## the aqueous equilibrium [B(H2PO4)(OH)2] ⇌ [B(HPO4)(OH)2]⁻ + H⁺, ligand, in any protonation state: phosphate
LC-ωPBE-D3(BJ)/SMD//B3LYP-D4 with no outer waters and a literature proton hydration energy results
remark: the same calculation in ωB97M-V/SMD missed its lab check; the method's mean absolute error on like measurements is 4.1 log units
acid dissociation exponent at 25 °C: 0.1

## aqueous equilibrium [Ce(C2H4O2)(OH)(H2O)7]³⁺ ⇌ [Ce(C2H3O2)(OH)(H2O)5]²⁺ + 2 H2O + H⁺, ligand, in any protonation state: acetate
PBE0-D3(BJ)/SMD//B3LYP-D4 with 12 explicit outer waters results
remark: the same calculation in ωB97M-V/SMD missed its lab check; the method's mean absolute error on like measurements is 2.2 log units
acid dissociation exponent at 25 °C: -3.5

## acid dissociation [Ce(C2HO4)(H2O)7]²⁺ ⇌ [Ce(C2O4)(H2O)7]⁺ + H⁺ in water, ligand, in any protonation state: oxalate
r²SCAN-D4/SMD//B3LYP-D4 with no outer waters and a literature proton hydration energy results
remark: the same calculation in ωB97M-V/SMD missed its lab check; the method's mean absolute error on like measurements is 4.0 log units; Ce's f orbital was held fixed, which can move it by several kJ/mol
acid dissociation exponent at 25 °C: -1.4

## the aqueous equilibrium [TiO(C3H4O4)(H2O)4]²⁺ ⇌ [TiO(C3H3O4)(H2O)3]⁺ + H2O + H⁺, ligand, in any protonation state: malonate
r²SCAN-D4/SMD//B3LYP-D4 with 12 explicit outer waters results
remark: the same calculation in ωB97M-V/SMD missed its lab check; the method's mean absolute error on like measurements is 2.6 log units
acid dissociation exponent at 25 °C: -6.2

## [SnCl2(H2O)] = [SnCl2(OH)]⁻ + H⁺ in aqueous solution
r²SCAN-D4/SMD//B3LYP-D4 with no outer waters and a literature proton hydration energy results
remark: the same calculation in ωB97M-V/SMD missed its lab check; the method's mean absolute error on like measurements is 4.0 log units
acid dissociation exponent at 25 °C: 3.7

## the aqueous equilibrium [Hg(CH3N5)(OH)(H2O)2]⁺ ⇌ [Hg(CH2N5)(OH)(H2O)] + H2O + H⁺, ligand, in any protonation state: 5-aminotetrazolate
PBE0-D3(BJ)/SMD//B3LYP-D4 with no outer waters and a literature proton hydration energy results
remark: the same calculation in ωB97M-V/SMD missed its lab check; the method's mean absolute error on like measurements is 4.1 log units
acid dissociation exponent at 25 °C: 1.3

## acid dissociation [Cd(C5H7O2)(H2O)5]⁺ ⇌ [Cd(C5H7O2)(OH)(H2O)2] + 2 H2O + H⁺ in water, ligand, in any protonation state: acetylacetonate
PBE0-D3(BJ)/SMD//B3LYP-D4 with no outer waters and a literature proton hydration energy results
remark: the same calculation in ωB97M-V/SMD missed its lab check; the method's mean absolute error on like measurements is 4.1 log units
acid dissociation exponent at 25 °C: 8.2

## aqueous-phase conversion of [Pd(C2H4NO2)(H2O)2]⁺ to [Pd(C2H4NO2)(OH)(H2O)] with release of H⁺, ligand, in any protonation state: glycinate
ωB97M-V/C-PCM//B3LYP-D4 with no outer waters and a literature proton hydration energy results
remark: the same calculation in ωB97M-V/SMD missed its lab check; a structure keeps a stray imaginary mode
acid dissociation exponent at 25 °C: 2.1

## [WO(H2PO4)2(OH)2(H2O)] = [WO2(H2PO4)2(OH)(H2O)]⁻ + H⁺ in aqueous solution, ligand, in any protonation state: phosphate
r²SCAN-D4/SMD//B3LYP-D4 with no outer waters and a literature proton hydration energy results
remark: the same calculation in ωB97M-V/SMD missed its lab check; the method's mean absolute error on like measurements is 4.0 log units
acid dissociation exponent at 25 °C: -4.3

## the aqueous equilibrium [Ce(C2O4)2(H2O)4]⁻ ⇌ [Ce(C2O4)2(OH)(H2O)2]²⁻ + H2O + H⁺, ligand, in any protonation state: oxalate
ωB97M-V/C-PCM//B3LYP-D4 with no outer waters and a literature proton hydration energy results
remark: the same calculation in ωB97M-V/SMD missed its lab check
acid dissociation exponent at 25 °C: 13.3

## aqueous equilibrium [Bi(NH2OH)(H2O)7]³⁺ ⇌ [Bi(NH2OH)(OH)(H2O)5]²⁺ + H2O + H⁺, ligand, in any protonation state: hydroxylamine
r²SCAN-D4/SMD//B3LYP-D4 with 12 explicit outer waters results
remark: the same calculation in ωB97M-V/SMD missed its lab check; the method's mean absolute error on like measurements is 2.6 log units
acid dissociation exponent at 25 °C: 0.9

## ionization equilibrium [Sn(H3SiO4)(H2O)4]⁺ ⇌ H⁺ + [Sn(H3SiO4)(OH)(H2O)2] + H2O in aqueous media, ligand, in any protonation state: silicate
PBE0-D3(BJ)/SMD//B3LYP-D4 with no outer waters and a literature proton hydration energy results
remark: the same calculation in ωB97M-V/SMD missed its lab check; the method's mean absolute error on like measurements is 4.1 log units
acid dissociation exponent at 25 °C: 1.9

## proton dissociation step [Ru(C3H4N2)2(H2O)4]^3+ <=> [Ru(C3H4N2)2(OH)(H2O)3]^2+ + H^+ in water, ligand, in any protonation state: imidazole
PBE0-D3(BJ)/SMD//B3LYP-D4 with no outer waters and a literature proton hydration energy results
remark: the same calculation in ωB97M-V/SMD missed its lab check; the method's mean absolute error on like measurements is 4.1 log units
acid dissociation exponent at 25 °C: -3.9

## ionization equilibrium [Y(C6H4O2)(H2O)7]⁺ ⇌ H⁺ + [Y(C6H4O2)(OH)(H2O)5] + H2O in aqueous media, ligand, in any protonation state: catecholate
LC-ωPBE-D3(BJ)/SMD//B3LYP-D4 with no outer waters and a literature proton hydration energy results
remark: the same calculation in ωB97M-V/SMD missed its lab check; the method's mean absolute error on like measurements is 4.1 log units
acid dissociation exponent at 25 °C: 9.2

## acid dissociation [Hf(C6H6O7)(H2O)5]²⁺ ⇌ [Hf(C6H5O7)(H2O)5]⁺ + H⁺ in water, ligand, in any protonation state: citrate
ωB97M-V/SMD//B3LYP-D4 with 12 explicit outer waters results
remark: this method missed its lab check; the method's mean absolute error on like measurements is 1.6 log units
acid dissociation exponent at 25 °C: 1.1
standard Gibbs free energy change for the reaction at 25 °C: 6.2 kJ mol⁻¹

## aqueous equilibrium [Au(C2H8NO)(OH)(H2O)2]³⁺ ⇌ [Au(C2H6NO)(H2O)2]²⁺ + H2O + H⁺, ligand, in any protonation state: ethanolamine
ωB97M-V/SMD//B3LYP-D4 with no outer waters and a literature proton hydration energy results
remark: this method missed its lab check; the method's mean absolute error on like measurements is 4.1 log units; a structure keeps a stray imaginary mode
acid dissociation exponent at 25 °C: -15.0
standard Gibbs free energy change for the reaction at 25 °C: -85.5 kJ mol⁻¹

## the aqueous equilibrium [Sr(C2HO4)(H2O)6]⁺ ⇌ [Sr(C2O4)(H2O)6] + H⁺, ligand, in any protonation state: oxalate
r²SCAN-D4/SMD//B3LYP-D4 with 12 explicit outer waters results
remark: the same calculation in ωB97M-V/SMD missed its lab check; the method's mean absolute error on like measurements is 2.6 log units
acid dissociation exponent at 25 °C: 1.0

## acid dissociation [Cr(C3H3O4)(H2O)4]²⁺ ⇌ [Cr(C3H2O4)(H2O)4]⁺ + H⁺ in water, ligand, in any protonation state: malonate
ωB97M-V/SMD//B3LYP-D4 with 12 explicit outer waters results
remark: this method missed its lab check; the method's mean absolute error on like measurements is 1.6 log units
acid dissociation exponent at 25 °C: -1.4
standard Gibbs free energy change for the reaction at 25 °C: -8.2 kJ mol⁻¹

## aqueous-phase deprotonation [Sc(C3H3O4)(H2O)5]²⁺ → [Sc(C3H2O4)(H2O)4]⁺ + H⁺ + H2O, ligand, in any protonation state: malonate
ωB97M-V/SMD//B3LYP-D4 with no outer waters and a literature proton hydration energy results
remark: this method missed its lab check; the method's mean absolute error on like measurements is 4.1 log units
acid dissociation exponent at 25 °C: -3.8
standard Gibbs free energy change for the reaction at 25 °C: -21.7 kJ mol⁻¹

## aqueous-phase conversion of [Hg(HSO4)(H2O)5]⁺ to [Hg(SO4)(H2O)5] with release of H⁺, ligand, in any protonation state: sulfate
ωB97M-V/SMD//B3LYP-D4 with no outer waters and a literature proton hydration energy results
remark: this method missed its lab check; the method's mean absolute error on like measurements is 4.1 log units
acid dissociation exponent at 25 °C: -3.3
standard Gibbs free energy change for the reaction at 25 °C: -18.6 kJ mol⁻¹

## the aqueous equilibrium [Co(C6H5N3)(H2O)5]³⁺ ⇌ [Co(C6H5N3)(OH)(H2O)4]²⁺ + H⁺, ligand, in any protonation state: benzotriazole
r²SCAN-D4/SMD//B3LYP-D4 with no outer waters and a literature proton hydration energy results
remark: the same calculation in ωB97M-V/SMD missed its lab check; the method's mean absolute error on like measurements is 4.0 log units
acid dissociation exponent at 25 °C: -4.1

## aqueous-phase conversion of [Sn(CH3N5)(OH)(H2O)2]⁺ to [Sn(CH2N5)(OH)(H2O)2] with release of H⁺, ligand, in any protonation state: 5-aminotetrazolate
r²SCAN-D4/SMD//B3LYP-D4 with no outer waters and a literature proton hydration energy results
remark: the same calculation in ωB97M-V/SMD missed its lab check; the method's mean absolute error on like measurements is 4.0 log units
acid dissociation exponent at 25 °C: 5.9

## [Sr(C2O4)(H2O)6] = [Sr(C2O4)(OH)(H2O)5]⁻ + H⁺ in aqueous solution, ligand, in any protonation state: oxalate
ωB97M-V/C-PCM//B3LYP-D4 with no outer waters and a literature proton hydration energy results
remark: the same calculation in ωB97M-V/SMD missed its lab check
acid dissociation exponent at 25 °C: 16.6

## ionization equilibrium [La(C3H2O4)(H2O)8]⁺ ⇌ H⁺ + [La(C3H2O4)(OH)(H2O)6] + H2O in aqueous media, ligand, in any protonation state: malonate
r²SCAN-D4/SMD//B3LYP-D4 with no outer waters and a literature proton hydration energy results
remark: the same calculation in ωB97M-V/SMD missed its lab check; the method's mean absolute error on like measurements is 4.0 log units
acid dissociation exponent at 25 °C: 11.6

## equilibrium between [Cd(C2H4NO2)(H2O)4]⁺ + H2O and [Cd(C2H4NO2)(OH)(H2O)4] + H⁺ in water, ligand, in any protonation state: glycinate
ωB97M-V/C-PCM//B3LYP-D4 with no outer waters and a literature proton hydration energy results
remark: the same calculation in ωB97M-V/SMD missed its lab check
acid dissociation exponent at 25 °C: 14.5

## [Sn(C6H6O7)(H2O)] = [Sn(C6H5O7)(H2O)]⁻ + H⁺ in aqueous solution, ligand, in any protonation state: citrate
ωB97M-V/SMD//B3LYP-D4 with no outer waters and a literature proton hydration energy results
remark: this method missed its lab check; the method's mean absolute error on like measurements is 4.1 log units
acid dissociation exponent at 25 °C: -0.4
standard Gibbs free energy change for the reaction at 25 °C: -2.3 kJ mol⁻¹

## acid dissociation [TaOF2(OH)2(H2O)]⁻ ⇌ [TaOF2(OH)3]²⁻ + H⁺ in aqueous solution
r²SCAN-D4/SMD//B3LYP-D4 with no outer waters and a literature proton hydration energy results
remark: the same calculation in ωB97M-V/SMD missed its lab check; the method's mean absolute error on like measurements is 4.0 log units
acid dissociation exponent at 25 °C: 11.6

## acid dissociation [Cr(C2HO4)(H2O)4]²⁺ ⇌ [Cr(C2O4)(H2O)4]⁺ + H⁺ in water, ligand, in any protonation state: oxalate
ωB97M-V/SMD//B3LYP-D4 with no outer waters and a literature proton hydration energy results
remark: this method missed its lab check; the method's mean absolute error on like measurements is 4.1 log units
acid dissociation exponent at 25 °C: -11.0
standard Gibbs free energy change for the reaction at 25 °C: -62.7 kJ mol⁻¹

## the aqueous equilibrium [Cu(C10H13N2O8)]⁻ ⇌ [Cu(C10H12N2O8)]²⁻ + H⁺, ligand, in any protonation state: ethylenediaminetetraacetate
ωB97M-V/SMD//B3LYP-D4 with no outer waters and a literature proton hydration energy results
remark: this method missed its lab check; the method's mean absolute error on like measurements is 4.1 log units
acid dissociation exponent at 25 °C: 2.6
standard Gibbs free energy change for the reaction at 25 °C: 14.9 kJ mol⁻¹

## acid dissociation [La(C2H4NO2)(H2O)8]²⁺ ⇌ [La(C2H4NO2)(OH)(H2O)7]⁺ + H⁺ in water, ligand, in any protonation state: glycinate
r²SCAN-D4/SMD//B3LYP-D4 with no outer waters and a literature proton hydration energy results
remark: the same calculation in ωB97M-V/SMD missed its lab check; the method's mean absolute error on like measurements is 4.0 log units
acid dissociation exponent at 25 °C: 11.8

## aqueous equilibrium [Ni(C10H12N2O8)(H2O)]²⁻ ⇌ [Ni(C10H12N2O8)(OH)]³⁻ + H⁺, ligand, in any protonation state: ethylenediaminetetraacetate
ωB97M-V/C-PCM//B3LYP-D4 with no outer waters and a literature proton hydration energy results
remark: the same calculation in ωB97M-V/SMD missed its lab check; a species may have a lower form
acid dissociation exponent at 25 °C: 22.0

## equilibrium between [Y(C4H4O6)(H2O)5]⁺ + H2O and [Y(C4H3O6)(H2O)6] + H⁺ in water, ligand, in any protonation state: L-tartrate
r²SCAN-D4/SMD//B3LYP-D4 with no outer waters and a literature proton hydration energy results
remark: the same calculation in ωB97M-V/SMD missed its lab check; the method's mean absolute error on like measurements is 4.0 log units
acid dissociation exponent at 25 °C: 10.4